DFT results

TbMg2 (space group P63/mmc) / r²SCAN / bulk modulus 44 GPa
MgV2Rh9 (space group P4/mmm) / r²SCAN / bulk modulus 239 GPa
Ba3Ag4Ge2 (space group C2/m) / r²SCAN / bulk modulus 42 GPa
CrMnFeSb (space group F-43m) / r²SCAN / bulk modulus 104 GPa
NiCo5O12 (space group P-1) / r2SCAN+U+rVV10 / bulk modulus 81 GPa
C14H14CuN4O8 (space group P-1) / r2SCAN+rVV10 / bulk modulus 23 GPa
BaCa19 (space group P4/mmm) / r²SCAN / bulk modulus 17 GPa
Tb6Br7 (space group C2/m) / r2SCAN+rVV10 / bulk modulus 31 GPa
Sr2Pd6AlAs (space group R-3m) / r²SCAN / bulk modulus 90 GPa
Ba3CoN2F (space group P4/mmm) / r²SCAN / bulk modulus 64 GPa
Y2Ni4GeSi3 (space group P-4m2) / r²SCAN / bulk modulus 146 GPa
ScZr4N5 (space group I4/m) / r²SCAN / bulk modulus 255 GPa